We ran DFT (r2SCAN) on Ni7Ti3 (space group C2/m, monoclinic) and found that its calculated band gap is 0.00 eV.

When Ga5Ag2Mg12 (space group C2/m, monoclinic) is calculated with DFT (r2SCAN), the calculated band gap is 0.00 eV.

We ran r2SCAN+rVV10 on La3ScO (space group Pm-3m) and found that its calculated band gap is 0.00 eV.

When DyTbCl3 (space group C2/m, monoclinic) is calculated with hybrid DFT (HSE06) (remark: 4f levels left out), the calculated band gap is 1.25 eV.

We ran DFT (r2SCAN) on NaSbSeS (space group R3m, rhombohedral) and found that its calculated band gap is 1.11 eV.

When Ca2AgO6As (space group Cmc2_1, orthorhombic) is calculated with DFT (r2SCAN), the calculated band gap is 1.50 eV.

We ran hybrid DFT (HSE06) on AuCsP (space group Cmce, orthorhombic) and found that its calculated band gap is 1.42 eV.

When DyRbO2 (space group R-3m, rhombohedral) is calculated with hybrid DFT (HSE06) (remark: 4f levels left out), the calculated band gap is 5.08 eV.